Simulation summary

Crystal, Symmetry, Theory, Remark, Enthalpy of mixing ΔH_mix from the R-3 end members CaLa₂RhO₆ and CaLa₂RhS₆ [meV atom⁻¹]
triclinic CaLa₂O₂RhS₄, P-1, SevenNet-0 (machine-learned potential), doubtful: the cell and its end members may not have kept one structure, -4.494